First-principles data

DFT (r2SCAN) run on Au2Ca2AsSb (P3m1, No. 156) finished: bulk modulus K = 58 GPa
PET-OMat-S (machine-learned potential) run on Co3MnBa2Sb4 (C222, No. 21) finished: bulk modulus K = 40 GPa
PET-OMat-S+D3(BJ) (machine-learned potential) run on Cd4Se2STe (Pm, No. 6) finished: bulk modulus K = 48 GPa
DFT-PBEsol run on Zn2CdMgSe4 (I-42m, No. 121) finished: bulk modulus K = 56 GPa